{"compound": "α-cristobalite SiO2(101) with 4.9 single silanols per nm²", "system": "surface O atom (bonded to H and Si, and to Hf of the adsorbate; 0.1 Å above the adsorbate-free surface's top heavy atom) beside the adsorbed product of the step Si-O-H* + HfCl4 → Si-O-HfCl3* + HCl (earlier: SiCl4 binds at O-H and loses Cl as HCl, then H2O replaces the grafted group's Cl with OH, releasing HCl (three times)), coverage 0.61 per nm²", "method": "HSE06 ΔSCF on r2SCAN+rVV10 geometries", "remark": "its lab check passed, but had no case like this; the product may have lower forms", "O 1s binding energy (referenced to the vacuum level of the adsorbate-free surface, calibrated to one measured line) [eV]": 539.38, "O 1s binding energy shift relative to the substrate peak [eV]": 1.43}